Computed values

formula  symmetry  functional  energy of mixing from BaSr4O5 and BaCa4O5 in the C2/m structure [meV/atom]
BaSr₂Ca₂O₅  C2/m  vdW-DF-cx  14.07